Computed values

- Ag9Ge2O8(NO3) in P1: r2SCAN hole mass 13° off [111] 3.8 m_e, hole mass 17° off [1−1−1] 5.8 m_e, hole mass 21° off [01−1] 20 m_e
- PrWN₃ in R3c: r2SCAN effective hole mass parallel to the ab plane 1.6 m_e, hole effective mass along [001] 1.6 m_e
- Rb3Sr2CaCl9 in P-3m1: r2SCAN+rVV10 effective hole mass parallel to the ab plane 2.6 m_e, hole effective mass along [001] 2.8 m_e
- (C6H10N2)Br2 in P-1: r2SCAN+rVV10 hole mass 21° off [11−1] 2.5 m_e, hole mass 7° off [111] 5.5 m_e, hole mass 17° off [1−10] 7.7 m_e
- anti-K2NiF4-type Ca₄Sb₂O: r2SCAN+rVV10 effective hole mass parallel to the ab plane 0.39 m_e, hole effective mass along [001] 0.66 m_e
- C₈H₁₀Br₃NO₈Pb in P-1: r2SCAN+rVV10 mh* (21° from a*) 3.6 m_e, mh* (10° from c) 5.5 m_e
- Ca₂MnSe₃ in Cmcm: r2SCAN+rVV10 hole effective mass along [001] 1.7 m_e, hole effective mass along the b axis 4.7 m_e, m*h,a 17 m_e
- RbMgSbS₃ in P2₁/m: r2SCAN+rVV10 hole effective mass along the b axis 0.96 m_e, hole mass 3° off [101] 3.2 m_e, effective mass of holes in the [10−1] direction 20 m_e